We ran HSE06 on KHfTe2 (R3m) and found that its electronic DOS in a window of about ±0.2 eV centered on the Fermi energy is 0.439 states/eV per atom and its avg. Fermi velocity v_F is 5.281 10⁵ m/s.